Simulation summary

compound	symmetry	case	method	remark	result
thermal ALD of Ti5Si3 on Si/Ti-terminated Ti5Si3(0001) from TiCpCl3, then SiHCl3, then H2	-	doses: 10 Pa for 2 s then 100 Pa for 10 s then 100 Pa for 10 s, with 5 s purges	a mean-field microkinetic model on RPBE//rev-vdW-DF2 (worse than guessing on published processes)	this model missed its lab check; the model has no sink for the precursor's carbon, so any that stays limits growth; some by-products' volatility is assumed; etching; that may be false, as this functional puts deposition too far uphill; the amount may depend on the film's assumed reach	net areal density of Si atoms added per cycle at 300 °C -5.6 atoms/nm²; net areal density of Ti atoms added per cycle at 300 °C -9.4 atoms/nm²
Ir	Fm$\bar{3}$m, No. 225	brittle cleavage on a (100) plane containing an interstitial hydrogen layer, hydrogen sheet concentration 13.54/nm², equivalent to 1 in each primitive planar cell, neutral supercell, to be split at an interlayer distance of 1.92 Å, H in the still intact crystal	r2SCAN	-	H Bader charge -0.15 e; shortest H-Ir interatomic distance 1.824 Å; out-of-plane expansion at the sheet 0.44 Å
cubic Y$_{2}$O$_{3}$	-	vacancy-Al pair (Vac$_{O}$–Al$_{Y}$), charge-state-specific ground-state geometry	DD-r²SCAN	its two charges lie on unlike sites or axes; not checked against measurements	trap level E$_{t}$ − E$_{v}$ (+/2+) 4.14 eV; pressure derivative of the (+2/+1) level position above the valence-band maximum -13 meV/GPa; shift per unit pressure of the (+2/+1) trap depth measured from the conduction band edge, E$_{C}$ − E$_{T}$ 42 meV/GPa
ordered Hf$_{0.5}$Zr$_{0.5}$O$_{2}$	Pc, No. 7	H-Mg pair (H$_{i}$–Mg$_{Hf}$), spin-polarized, total moment 1 μB at charge state 0 and 0 μB at charge state -1, not the lowest-energy structure but a metastable one at charge state -1	HSE06	one charge is never the lowest (negative U); such energies were too low in their lab check	E$_{em}$^vert (e⁻ capture, initial q = 0) 3.21 eV
Al adatom (single) on Al(111), top layer Al_3Ga in composition	-	-	RPBE	not checked against measurements; the added element's arrangement is assumed	hopping diffusion barrier E$_{hop}$ along the lowest-barrier direction 0.115 eV; adatom–substrate atom exchange barrier 0.307 eV
sublimation Ga2(C3H7S)6(s) → Ga2(C3H7S)6(g) (C3H7S has SMILES CC(C)[S-])	-	molecular crystal, sp. gr. P$\bar{1}$, primitive cell with 1 formula unit, packing borrowed from the Al analogue (hypothetical), fully ordered model of a disordered crystal	r²SCAN-D4//rev-vdW-DF2	the same calculation in rev-vdW-DF2 missed its lab check on differences between like compounds	sublimation enthalpy ΔH$_{sub}$ at 298 K 140.0 kJ mol⁻¹
bilayer MoSSe along the AbA BcB → AbA CaC sliding path (bottom layer S-Mo-Se, top layer Se-Mo-S, read upward)	-	under -2% biaxial strain, stacking listed bottom to top, anions in uppercase	optB86b-vdW	the same calculation in r2SCAN+rVV10 missed its lab check; sensitive to the choice of valence shells	shear soliton width (Frenkel-Kontorova model) 4.45 nm
Ti substituting for Al at the Σ7 (321)[-111] symmetric tilt grain boundary in CsCl-type RuAl	-	one solute atom per 1.00 nm²	r2SCAN	not checked against measurements	segregation energy at the most stable site, relative to a substitutional site in bulk RuAl (negative = favorable segregation) 0.03 eV
gaseous Ni(CH3C(O)O)Cp	-	-	PBE0-D3(BJ)//ωB97X-D3(BJ)	the singlet is spin-contaminated, so the true gap may be twice this	singlet–triplet gap (E$_{S}$ − E$_{T}$) 26.0 kJ mol⁻¹
bare W(110) surface	-	C atom (in CH3; bonded to 3 H, and to 3 W of the surface) of the adsorbed product of the step GaMe3 → GaMe2* + Me*, surface concentration Γ = 0.88 nm⁻²	RPBE ΔSCF on r²SCAN+rVV10 geometries	its lab check passed, but had no case like this; the product may have lower forms	C 1s binding energy (referenced to the Fermi level, calibrated to one measured line) 284.51 eV
bare Co(0001) surface	-	surface Co atom (bonded to H and 9 Co, and to Ge of the adsorbate; 0.1 Å above the adsorbate-free surface's top heavy atom; one of 2 alike) beside the adsorbed product of the step GeH4 → GeH3* + H*, surface concentration Γ = 1.19 nm⁻²	r²SCAN on r²SCAN+rVV10 geometries	the product may have lower forms	net Bader charge of the cobalt atom in the ground state -0.05 e; atoms-in-molecules (AIM) charge on Co with the core vacancy present and its charge counted -0.12 e; spin magnetic moment localised on the cobalt site in the ground state (GS) 1.49 μB; spin moment on the cobalt atom in the core-hole final state 0.35 μB
acetic acid adsorbed on AlN(0001), with OH on three in four of the top Al atoms and H2O on the rest	-	coverage 1.00 per nm², reacted: split into C2H3O2 (on Al) and H (on O), 1 O-H bond opened	ωB97M-V//r²SCAN+rVV10	not checked against measurements; the slab has an unscreened polarization field; the surface is metastable, as it has a lower form; other products may be lower	adsorption energy of the reacted state relative to the gas-phase molecule (negative if exothermic) -0.88 eV